Simulation summary

compound; space group; method; energy of mixing from Sc2InGa3N6 and Sc2InAl3N6 in the Pm structure [meV/atom]
Sc2InAlGa2N6; Pm; r2SCAN+D3(BJ)-ATM; 8.419